Calculated properties

crystal & symmetry & system & functional & result & measured \\
\hline
B(OMe)(NMe2)2, 400 °C & - & - & B3LYP-D3(BJ) saddle energies with OrbMol vibrations in transition-state theory & log10 of the selectivity for oxide 3.99 & - \\
VW2B4 & P42/mmc & interstitial H & r2SCAN & binding energy of one added H atom -1.60 eV; volume that one added H atom takes up 2.9 Å³; change of the cell's net moment with one H atom added 0.00 μB & - \\
Si: silicon with 1 Au, 2 C and 2 H added, and 2 Si removed, structure 461a39 & - & - & PBEsol & energy from the start 0.87 eV & - \\
CsGaF4 & Pmmn & - & r2SCAN & volume 15.9 Å³/atom & - \\
scandia & R-3c & - & r2SCAN & density 3.92 g/cm³; energy above competing phases 37 meV/atom; cohesive energy 7.14 eV/atom & Sc2O3 (Ia-3): cohesive energy = 7.07 eV per atom (heats of formation); Sc2O3 (cubic, Ia-3): density = 3.905 g/cm³ \\
TiNF & I41md & - & HSE06 & calculated least direct gap 3.33 eV & - \\
Ti2CdN & P63/mmc & - & r2SCAN & net magnetic moment 0.00 μB/atom & - \\
La3Bi & Pm-3m & - & PBE & volume 32.8 Å³/atom & - \\